First-principles data

## Fe7Mn [Fm-3m, #225], on the lattice of MnNi7
DFT (r2SCAN) results
mean distance to the closest neighbouring atom: 2.484 angstrom
Fe-site bond length averaged over the 12 nearest neighbours: 2.484 angstrom

## ZnSr2O3 [Pnma, #62]
r2SCAN+D3(BJ) results
electron band mass: 0.34 mₑ

## SnBa6GeO2 [Fm-3m, #225]
DFT-PBEsol results
ΔHf: -1.43 eV per atom

## Gd3GaO6 [Cm]
DFT-PBEsol results
avg. distance from Ga to its 4 NNs: 1.914 angstrom
avg. distance from Gd to its 4 NNs: 2.256 angstrom

## YNaAs2O7 [C2, #5], -2% uniaxial strain along [100]
DSH results
calculated Eg (direct): 8.221 eV

## ZnInSn [P4/nmm]
DFT (r2SCAN) results
V/N: 24.1 Å³ per atom

## ordered Cd0.5Hg0.5S [C2, #5], +2.4% biaxial strain in the (010) plane
DFT (r2SCAN) results
remark: without LO-TO splitting
top zone-centre optical mode: 326 cm-1

## IrAlLi2O4 [P2/m, #10], -1% biaxial strain in the (100) plane
MACE-MPA-0 (machine-learned potential) results
V/N: 8.9 Å³ per atom

## Mn3Mo2Si [R-3m, #166]
PBEsol+SOC results
net spin moment: 0.67 μ_B/atom

## boron nitride (BN) [Fmm2, #42], +2.25% shear strain between [001] and [100]
r2SCAN+rVV10 results
strain energy per atom: 5.089 meV per atom
shear component of the stress tensor: 8.128 GPa

## BaCaIr2Ge6 [Amm2]
SG4 results
V/N: 19.9 Å³ per atom

## MgPdSrBa [R3m, #160]
r2SCAN+SOC results
density of electronic states g(E) within roughly 0.2 eV on either side of the Fermi level: 0.718 states/eV per atom